Calculated properties

## amorphous InGaZnO₄ bearing 6.9 OH groups per square nanometer, O atom (in MoO2; bonded to Mo; accepting an H bond from O; one of 2 alike) of the adsorbed product of the step O-H* + O-MoO2Cl* → (O)2MoO2* + HCl (earlier: MoO2Cl2 binds at O-H and loses Cl as HCl), at a coverage of 0.86/nm²
r2SCAN ΔSCF on r2SCAN+rVV10 geometries results
remark: not checked against measurements; one small patch, and a learned potential made the glass; the surface is metastable, as it has a lower form; the product may have lower forms
O 1s binding energy minus that of O bonded to Mo in gaseous MoO₂Cl₂: -3.07 eV
O 1s BE shift, initial-state part (reference: O bonded to Mo in gas-phase MoO₂Cl₂): -1.95 eV
electronic relaxation part of the oxygen 1s XPS shift, referenced to O attached to Mo in MoO₂Cl₂ vapour: -1.12 eV